Simulation summary

Calculations on an oxygen–hafnium divacancy in monoclinic HfO₂ with HSE yield a net spin moment at charge -2 of 0 μ_B and a net spin moment at charge -3 of 1 μ_B. Calculations on the As–vacancy pair (E center) in Si with HSE yield a net spin moment at charge +1 of 0 μ_B and a net spin moment at charge 0 of 1 μ_B. Calculations on a complex of Sc replacing Al and Li replacing Al in AlN with HSE yield a net spin moment at charge 0 of 2 μ_B, a net spin moment at charge -1 of 1 μ_B and a net spin moment at charge -2 of 0 μ_B. Calculations on a complex of F replacing N and C replacing N in GaN with HSE yield a net spin moment at charge +2 of 1 μ_B, a net spin moment at charge +1 of 0 μ_B and a net spin moment at charge -1 of 0 μ_B. With HSE, we obtain for Al on Si's site next to S on O's site in alpha-quartz SiO2 in P3221 a net spin moment at charge +2 of 1 μ_B, a net spin moment at charge +1 of 0 μ_B, a net spin moment at charge 0 of 1 μ_B and a net spin moment at charge -1 of 0 μ_B. With HSE, we obtain for F on O's site in β-Ga2O3 in C2/m a net spin moment at charge +1 of 0 μ_B. Calculations on a complex of Sr replacing Zr and Ga replacing Zr in monoclinic ZrO₂ with HSE (remark: the host may rearrange around Ga_Zr–Sr_Zr(-1)) yield a net spin moment at charge -1 of 0 μ_B. Calculations on a complex of Y replacing Al and F replacing O in alpha-Al₂O₃ in R-3c with HSE (remark: some electrons of F_O–Y_Al(-2) may be the host's own) yield a net spin moment at charge -2 of 1 μ_B. Calculations on a complex of a F interstitial defect and Ge replacing In in bixbyite In₂O₃ with HSE (remark: Ge_In–F_i can rearrange into a lower defect) yield a net spin moment at charge +1 of 1 μ_B and a net spin moment at charge 0 of 0 μ_B. Calculations on a complex of a Si-site vacancy and P replacing Si in 4H-SiC with HSE (remark: P_Si–v_Si can rearrange into a lower defect) yield a net spin moment at charge -1 of 2 μ_B, a net spin moment at charge -2 of 1 μ_B and a net spin moment at charge -3 of 0 μ_B. With HSE, we obtain for a complex of a Hf-site vacancy and Si replacing Hf in ordered Hf₀.₅Zr₀.₅O₂ in Pc (an ordered alloy) (remark: the host may rearrange around Si_Hf–v_Hf(-1)) a net spin moment at charge -1 of 1 μ_B.